Relaxed structures from a DFT study of Se on As's site at the Ga core of the 30° Shockley partial in GaAs (F-43m)

They can include metastable forms and reference structures, such as a clean host or a free molecule. Learned potentials proposed many of the starting structures, and made any amorphous part.

The defect in the perfect supercell (As287Ga288Se), relaxed in r2SCAN:
576
Lattice="20.8284 -19.6372 0 20.8284 19.6372 0 0 0 16.0337" pbc="T T T"
As 20.831 -17.181 0
Ga 23.146 -16.364 0.001
As 16.201 -13.907 -0.001
As 23.144 -13.91 0
Ga 18.516 -13.09 0
Ga 25.458 -13.093 0.001
As 11.572 -10.636 -0.001
As 18.514 -10.636 -0.001
As 25.456 -10.638 0
Ga 13.886 -9.817 0
Ga 20.828 -9.819 0
Ga 27.769 -9.823 0.003
As 13.886 -7.364 -0.001
As 20.827 -7.364 -0.001
As 27.768 -7.367 0.001
Ga 30.079 -6.557 0.013
Ga 9.258 -6.546 0
Ga 16.2 -6.545 0
Ga 23.14 -6.546 0
As 9.258 -4.092 0
As 16.2 -4.091 0
As 23.14 -4.092 -0.001
As 37.033 -4.099 0.015
Ga 4.631 -3.273 0
Ga 11.572 -3.273 0
Ga 18.513 -3.273 0.001
Ga 25.451 -3.27 0.001
As 4.63 -0.819 -0.001
As 11.572 -0.819 0
As 18.513 -0.819 0
As 25.452 -0.817 0
As 39.347 -0.815 0.002
Ga 0.008 0.003 0
Ga 6.944 -0.001 0
Ga 13.885 -0.001 0
Ga 20.826 0 0.001
Ga 27.762 0.006 0.003
Ga 34.723 0.012 0.013
As 6.943 2.453 0
As 13.885 2.453 0
As 20.827 2.454 0
As 27.768 2.457 -0.001
As 34.716 2.461 0
Ga 9.257 3.27 0.001
Ga 16.198 3.271 0
Ga 23.14 3.273 0
Ga 30.081 3.277 0.001
Ga 37.032 3.278 0.002
As 9.256 5.725 0
As 16.199 5.727 0
As 23.142 5.727 -0.001
As 30.085 5.729 -0.001
Ga 11.57 6.539 0
Ga 18.514 6.543 0
Ga 25.456 6.546 0
Ga 32.399 6.548 0
As 11.57 8.997 0.002
As 18.516 8.998 0
As 25.458 9 -0.001
Ga 13.885 9.805 0.002
Ga 20.83 9.817 0
Ga 27.772 9.819 0
As 13.895 12.273 0.014
As 20.831 12.272 0
As 27.772 12.273 0
Ga 23.146 13.091 0
As 23.144 15.546 0
Ga 18.528 16.37 0.002
Ga 32.345 -3.234 0.092
Ga 19.676 -16.361 2.005
As 19.673 -13.908 2.004
As 26.614 -13.911 2.004
Ga 15.044 -13.088 2.005
Ga 21.987 -13.091 2.004
As 15.043 -10.635 2.003
As 21.985 -10.637 2.004
As 28.926 -10.64 2.006
Ga 10.414 -9.818 2.004
Ga 17.358 -9.817 2.004
Ga 24.298 -9.82 2.005
As 10.414 -7.364 2.004
As 17.357 -7.364 2.003
As 24.298 -7.365 2.004
As 31.238 -7.371 2.01
Ga 33.547 -6.557 2.015
Ga 12.728 -6.546 2.004
Ga 19.67 -6.545 2.005
Ga 26.61 -6.547 2.007
As 5.786 -4.092 2.004
As 12.729 -4.092 2.004
As 19.671 -4.091 2.004
As 26.612 -4.092 2.002
As 33.569 -4.1 2.014
Ga 8.1 -3.274 2.005
Ga 15.042 -3.273 2.004
Ga 21.983 -3.272 2.005
Ga 28.921 -3.267 2.013
Ga 35.878 -3.258 2.015
As 1.16 -0.818 2.004
As 8.101 -0.82 2.004
As 15.042 -0.819 2.004
As 21.984 -0.818 2.004
As 28.926 -0.816 2.003
As 35.877 -0.81 2.01
Ga 3.475 0 2.005
Ga 10.414 -0.002 2.005
Ga 17.355 -0.001 2.004
Ga 24.295 0.002 2.006
Ga 31.235 0.007 2.013
Ga 38.195 0.008 2.008
As 3.473 2.454 2.004
As 10.414 2.453 2.004
As 17.356 2.454 2.004
As 24.298 2.455 2.004
As 31.243 2.458 2.002
As 38.188 2.459 2.005
Ga 5.787 3.271 2.005
Ga 12.728 3.27 2.005
Ga 19.669 3.272 2.004
Ga 26.61 3.276 2.005
Ga 33.557 3.278 2.007
As 12.728 5.726 2.004
As 19.671 5.727 2.004
As 26.613 5.728 2.004
As 33.558 5.73 2.003
Ga 8.099 6.541 2.006
Ga 15.042 6.542 2.005
Ga 21.985 6.545 2.004
Ga 28.927 6.547 2.004
As 15.044 8.999 2.007
As 21.986 8.999 2.004
As 28.929 9 2.004
Ga 10.41 9.809 2.008
Ga 17.359 9.815 2.005
Ga 24.3 9.818 2.004
As 17.361 12.271 2.007
As 24.301 12.272 2.004
Ga 19.677 13.091 2.005
Ga 26.615 13.092 2.004
As 19.674 15.545 2.006
Ga 21.99 16.366 2.005
As 20.831 -17.181 4.008
Ga 23.145 -16.364 4.009
As 16.201 -13.907 4.008
As 23.143 -13.91 4.008
Ga 18.516 -13.089 4.009
Ga 25.457 -13.093 4.009
As 11.572 -10.636 4.008
As 18.515 -10.636 4.008
As 25.455 -10.638 4.008
Ga 13.886 -9.817 4.008
Ga 20.828 -9.818 4.009
Ga 27.768 -9.822 4.01
As 13.886 -7.364 4.008
As 20.828 -7.364 4.008
As 27.767 -7.366 4.009
Ga 9.257 -6.546 4.009
Ga 16.199 -6.545 4.008
Ga 23.141 -6.545 4.009
Ga 30.077 -6.547 4.013
As 9.257 -4.092 4.008
As 16.199 -4.091 4.008
As 23.143 -4.091 4.008
As 30.083 -4.093 4.009
As 37.031 -4.091 4.011
Ga 4.631 -3.273 4.009
Ga 11.571 -3.274 4.009
Ga 18.512 -3.272 4.009
Ga 25.454 -3.271 4.009
Ga 32.391 -3.266 4.017
As 4.63 -0.819 4.008
As 11.572 -0.819 4.008
As 18.513 -0.818 4.008
As 25.455 -0.818 4.008
As 32.401 -0.815 4.009
As 39.346 -0.816 4.01
Ga 0.005 0.003 4.009
Ga 6.945 -0.001 4.009
Ga 13.885 -0.001 4.009
Ga 20.825 0.001 4.009
Ga 27.766 0.003 4.01
Ga 34.714 0.009 4.013
As 6.944 2.453 4.009
As 13.885 2.453 4.008
As 20.827 2.455 4.008
As 27.77 2.456 4.008
As 34.716 2.459 4.009
Ga 9.258 3.27 4.009
Ga 16.199 3.271 4.009
Ga 23.139 3.274 4.008
Ga 30.082 3.275 4.009
Ga 37.031 3.278 4.01
As 9.257 5.725 4.009
As 16.2 5.727 4.009
As 23.142 5.728 4.008
As 30.086 5.728 4.007
Ga 11.57 6.541 4.01
Ga 18.514 6.544 4.009
Ga 25.455 6.547 4.008
Ga 32.399 6.548 4.008
As 11.57 8.997 4.01
As 18.515 8.999 4.008
As 25.457 9 4.008
Ga 13.883 9.814 4.011
Ga 20.83 9.817 4.009
Ga 27.771 9.819 4.008
As 13.887 12.271 4.012
As 20.83 12.272 4.008
As 27.771 12.273 4.008
Ga 16.201 13.092 4.01
Ga 23.145 13.091 4.009
As 23.144 15.545 4.009
Ga 18.518 16.368 4.01
Ga 19.675 -16.361 6.013
As 19.673 -13.908 6.012
As 26.614 -13.911 6.012
Ga 15.043 -13.089 6.012
Ga 21.987 -13.091 6.013
As 15.043 -10.636 6.012
As 21.986 -10.637 6.012
As 28.926 -10.639 6.013
Ga 10.414 -9.818 6.013
Ga 17.357 -9.818 6.012
Ga 24.299 -9.819 6.013
As 10.415 -7.364 6.012
As 17.357 -7.364 6.012
As 24.298 -7.365 6.012
As 31.241 -7.366 6.012
Ga 12.729 -6.546 6.013
Ga 19.67 -6.545 6.012
Ga 26.609 -6.546 6.013
Ga 33.552 -6.546 6.014
As 5.786 -4.092 6.013
As 12.729 -4.092 6.012
As 19.671 -4.091 6.012
As 26.612 -4.092 6.013
As 33.559 -4.091 6.013
Ga 8.101 -3.274 6.013
Ga 15.043 -3.273 6.013
Ga 21.983 -3.272 6.013
Ga 28.922 -3.269 6.013
Ga 35.872 -3.267 6.014
As 1.16 -0.818 6.012
As 8.101 -0.82 6.013
As 15.042 -0.819 6.012
As 21.984 -0.818 6.012
As 28.926 -0.817 6.012
As 35.875 -0.815 6.012
Ga 3.474 0.001 6.013
Ga 10.415 -0.002 6.013
Ga 17.356 0 6.013
Ga 24.296 0.002 6.012
Ga 31.237 0.005 6.013
Ga 38.19 0.006 6.013
As 3.473 2.454 6.012
As 10.415 2.453 6.013
As 17.356 2.455 6.013
As 24.298 2.455 6.011
As 31.243 2.457 6.012
As 38.188 2.458 6.012
Ga 5.787 3.272 6.013
Ga 12.728 3.27 6.013
Ga 19.669 3.273 6.013
Ga 26.61 3.275 6.012
Ga 33.556 3.278 6.013
As 12.728 5.725 6.013
As 19.671 5.727 6.012
As 26.613 5.728 6.011
As 33.557 5.73 6.012
Ga 8.099 6.542 6.013
Ga 15.041 6.543 6.013
Ga 21.985 6.545 6.013
Ga 28.927 6.547 6.012
As 15.043 8.999 6.013
As 21.986 9 6.012
As 28.929 9 6.011
Ga 10.41 9.815 6.013
Ga 17.357 9.817 6.012
Ga 24.3 9.819 6.013
As 17.358 12.273 6.012
As 24.301 12.273 6.013
Ga 19.673 13.092 6.012
Ga 26.615 13.091 6.013
As 19.673 15.546 6.013
Ga 21.988 16.366 6.013
As 20.831 -17.181 8.016
Ga 23.145 -16.363 8.017
As 16.201 -13.907 8.016
As 23.144 -13.91 8.017
Ga 18.516 -13.089 8.016
Ga 25.457 -13.093 8.017
As 11.572 -10.636 8.016
As 18.514 -10.636 8.016
As 25.456 -10.638 8.017
Ga 13.886 -9.817 8.017
Ga 20.828 -9.818 8.017
Ga 27.768 -9.822 8.017
As 13.886 -7.364 8.016
As 20.827 -7.364 8.016
As 27.768 -7.366 8.016
Ga 9.258 -6.546 8.017
Ga 16.2 -6.545 8.017
Ga 23.14 -6.545 8.017
Ga 30.078 -6.547 8.011
As 9.258 -4.092 8.017
As 16.2 -4.091 8.016
As 23.141 -4.091 8.016
As 30.083 -4.092 8.015
As 37.032 -4.091 8.014
Ga 4.63 -3.272 8.017
Ga 11.572 -3.274 8.017
Ga 18.514 -3.273 8.017
Ga 25.453 -3.271 8.017
Ga 32.391 -3.266 8.011
As 4.63 -0.819 8.017
As 11.572 -0.819 8.017
As 18.514 -0.819 8.017
As 25.454 -0.818 8.016
As 32.4 -0.815 8.015
As 39.347 -0.816 8.015
Ga 0.005 0.003 8.017
Ga 6.944 -0.001 8.017
Ga 13.885 -0.001 8.017
Ga 20.826 0 8.017
Ga 27.765 0.004 8.014
Ga 34.714 0.009 8.011
As 6.943 2.453 8.017
As 13.885 2.453 8.017
As 20.828 2.454 8.016
As 27.769 2.456 8.016
As 34.715 2.46 8.015
Ga 9.257 3.27 8.017
Ga 16.198 3.272 8.018
Ga 23.14 3.273 8.017
Ga 30.082 3.276 8.016
Ga 37.031 3.278 8.016
As 9.257 5.725 8.017
As 16.199 5.728 8.017
As 23.143 5.727 8.016
As 30.086 5.729 8.016
Ga 11.57 6.541 8.017
Ga 18.513 6.545 8.017
Ga 25.456 6.546 8.016
Ga 32.399 6.548 8.016
As 11.571 8.997 8.015
As 18.514 9 8.016
As 25.458 9 8.016
Ga 13.883 9.814 8.017
Ga 20.829 9.818 8.016
Ga 27.772 9.819 8.017
As 13.888 12.271 8.014
As 20.829 12.273 8.016
As 27.772 12.273 8.016
Ga 16.202 13.091 8.016
Ga 23.144 13.092 8.017
As 23.142 15.546 8.017
Ga 18.519 16.368 8.017
Ga 19.675 -16.361 10.021
As 19.672 -13.908 10.02
As 26.614 -13.911 10.021
Ga 15.044 -13.088 10.021
Ga 21.987 -13.091 10.021
As 15.044 -10.635 10.02
As 21.985 -10.637 10.02
As 28.926 -10.64 10.02
Ga 10.414 -9.818 10.021
Ga 17.358 -9.817 10.021
Ga 24.298 -9.819 10.021
As 10.415 -7.365 10.021
As 17.358 -7.364 10.021
As 24.298 -7.365 10.02
As 31.238 -7.371 10.013
Ga 33.547 -6.555 10.01
Ga 12.729 -6.546 10.021
Ga 19.671 -6.545 10.021
Ga 26.609 -6.547 10.019
As 5.786 -4.092 10.02
As 12.729 -4.092 10.021
As 19.671 -4.091 10.021
As 26.611 -4.092 10.021
As 33.569 -4.099 10.011
Ga 8.101 -3.274 10.021
Ga 15.043 -3.274 10.021
Ga 21.983 -3.272 10.021
Ga 28.919 -3.267 10.012
Ga 35.878 -3.258 10.01
As 1.159 -0.818 10.021
As 8.101 -0.819 10.021
As 15.043 -0.819 10.021
As 21.984 -0.818 10.021
As 28.925 -0.815 10.02
As 35.877 -0.811 10.013
Ga 3.475 0.001 10.021
Ga 10.415 -0.001 10.021
Ga 17.356 -0.001 10.021
Ga 24.295 0.002 10.02
Ga 31.234 0.007 10.012
Ga 38.194 0.008 10.018
As 3.473 2.454 10.021
As 10.414 2.453 10.021
As 17.356 2.454 10.021
As 24.298 2.455 10.02
As 31.243 2.458 10.021
As 38.188 2.459 10.02
Ga 5.787 3.271 10.021
Ga 12.728 3.27 10.021
Ga 19.669 3.272 10.021
Ga 26.61 3.276 10.02
Ga 33.557 3.278 10.019
As 12.728 5.726 10.021
As 19.671 5.726 10.02
As 26.614 5.728 10.02
As 33.558 5.73 10.02
Ga 8.099 6.542 10.021
Ga 15.041 6.543 10.023
Ga 21.985 6.545 10.02
Ga 28.927 6.547 10.02
As 15.043 9.001 10.022
As 21.986 9 10.019
As 28.929 9 10.02
Ga 10.411 9.809 10.019
Ga 17.359 9.815 10.022
Ga 24.3 9.818 10.02
As 17.36 12.272 10.019
As 24.301 12.273 10.02
Ga 19.676 13.091 10.022
Ga 26.616 13.091 10.021
As 19.672 15.546 10.021
Ga 21.989 16.366 10.023
Ga 32.346 -3.235 11.938
As 20.83 -17.181 12.025
Ga 23.145 -16.364 12.025
As 16.201 -13.907 12.024
As 23.143 -13.91 12.025
Ga 18.516 -13.09 12.025
Ga 25.457 -13.093 12.025
As 11.572 -10.637 12.025
As 18.515 -10.636 12.025
As 25.456 -10.638 12.025
Ga 13.886 -9.817 12.025
Ga 20.829 -9.819 12.025
Ga 27.769 -9.823 12.024
As 13.886 -7.364 12.025
As 20.828 -7.364 12.025
As 27.766 -7.366 12.024
Ga 30.077 -6.557 12.01
Ga 9.258 -6.546 12.025
Ga 16.2 -6.545 12.025
Ga 23.141 -6.546 12.025
As 9.258 -4.092 12.025
As 16.2 -4.092 12.025
As 23.141 -4.092 12.025
As 30.07 -4.1 12.029
As 37.031 -4.098 12.01
Ga 4.632 -3.273 12.026
Ga 11.572 -3.274 12.025
Ga 18.513 -3.273 12.025
Ga 25.452 -3.27 12.025
As 4.631 -0.819 12.025
As 11.572 -0.819 12.025
As 18.513 -0.819 12.025
As 25.453 -0.817 12.024
As 32.403 -0.801 12.029
As 39.345 -0.815 12.024
Ga 0.006 0.003 12.025
Ga 6.945 -0.001 12.026
Ga 13.885 -0.002 12.025
Ga 20.826 0 12.025
Ga 27.762 0.006 12.021
Ga 34.722 0.011 12.011
As 6.944 2.454 12.025
As 13.886 2.453 12.025
As 20.827 2.454 12.024
As 27.769 2.457 12.024
As 34.715 2.46 12.024
Ga 9.257 3.27 12.026
Ga 16.199 3.27 12.026
Ga 23.14 3.274 12.025
Ga 30.081 3.277 12.024
Ga 37.032 3.278 12.024
As 9.257 5.726 12.025
As 16.2 5.726 12.025
As 23.142 5.728 12.024
As 30.086 5.729 12.024
Ga 11.57 6.54 12.026
Ga 18.515 6.542 12.025
Ga 25.455 6.546 12.024
Ga 32.4 6.548 12.024
As 11.57 8.998 12.024
As 18.517 8.998 12.024
As 25.457 9 12.024
Ga 13.883 9.807 12.029
Ga 20.831 9.816 12.025
Ga 27.771 9.819 12.025
As 13.894 12.274 12.01
As 20.833 12.271 12.024
As 27.772 12.273 12.024
Ga 16.214 13.083 12.028
Ga 23.147 13.091 12.025
As 23.145 15.545 12.025
Ga 18.526 16.371 12.028
Ga 19.676 -16.362 14.03
As 19.673 -13.909 14.029
As 26.614 -13.911 14.029
Ga 15.044 -13.089 14.029
Ga 21.987 -13.091 14.03
As 15.043 -10.636 14.029
As 21.986 -10.637 14.029
As 28.926 -10.638 14.03
Ga 10.414 -9.818 14.029
Ga 17.357 -9.818 14.029
Ga 24.299 -9.82 14.03
As 10.415 -7.364 14.029
As 17.357 -7.364 14.029
As 24.299 -7.364 14.029
As 31.224 -7.364 14.028
Ga 33.554 -6.652 14.03
Ga 12.728 -6.545 14.029
Ga 19.67 -6.546 14.029
Ga 26.611 -6.546 14.03
As 5.787 -4.092 14.029
As 12.729 -4.091 14.029
As 19.67 -4.092 14.029
As 26.61 -4.092 14.029
Se 33.556 -4.09 14.03
Ga 8.101 -3.274 14.03
Ga 15.042 -3.273 14.03
Ga 21.983 -3.272 14.03
Ga 28.914 -3.259 14.029
Ga 35.974 -3.233 14.031
As 1.16 -0.818 14.029
As 8.101 -0.819 14.029
As 15.043 -0.819 14.029
As 21.983 -0.818 14.029
As 28.92 -0.811 14.028
As 35.867 -0.799 14.028
Ga 3.475 0.001 14.03
Ga 10.415 -0.002 14.03
Ga 17.356 -0.001 14.03
Ga 24.295 0.002 14.029
Ga 31.225 0.011 14.028
Ga 38.199 0.007 14.031
As 3.473 2.455 14.029
As 10.414 2.453 14.029
As 17.357 2.454 14.03
As 24.297 2.456 14.028
As 31.242 2.461 14.029
As 38.187 2.458 14.029
Ga 5.787 3.272 14.03
Ga 12.728 3.269 14.03
Ga 19.67 3.272 14.03
Ga 26.609 3.275 14.029
Ga 33.557 3.278 14.03
As 12.728 5.725 14.029
As 19.672 5.726 14.029
As 26.613 5.728 14.028
As 33.558 5.729 14.029
Ga 8.1 6.542 14.03
Ga 15.042 6.54 14.03
Ga 21.985 6.545 14.029
Ga 28.926 6.547 14.029
As 15.044 8.998 14.031
As 21.987 8.999 14.029
As 28.928 9.001 14.028
Ga 10.413 9.805 14.031
Ga 17.361 9.81 14.029
Ga 24.301 9.818 14.029
As 17.366 12.267 14.029
As 24.302 12.272 14.029
Ga 19.681 13.091 14.029
Ga 26.616 13.091 14.03
As 19.674 15.545 14.03
Ga 21.991 16.366 14.03
As 30.07 -4.1 16.027
As 32.404 -0.801 16.027
Ga 16.216 13.081 16.032
